Calculated properties

Sr4O2(SO4)S (#1) by r²SCAN → cell volume per atom 17.5 Å³/atom